According to HSE06, P replacing the dangling-bond Ge (backed by two Ge and one O) near GeO₂ on Ge(001) (d_int = 0.8 Å (in Ge, from interface #1)) (remark: one site in one model; not checked against measurements) has a passivation reaction energy (negative if exothermic) exchanging atoms with black P and Ge (Fermi level at mid-gap of Ge) of -0.63 eV.